DFT results

1. trigonal SrPb2Te3 [P-3m1, trigonal], neutral Sr antisite on the Pb site (SrPb), 24-atom cell, from the pure elements: DFT-r2SCAN formation energy E_f -3.06 eV
2. Ba5Ca, film, in (10-10) orientation,, about 13 Å thick ({11-20} on the underlying hexagonal axes), with La for the outermost Ba: DFT-PBEsol DOS near EF (about ±0.2 eV) 1.922 states/eV per atom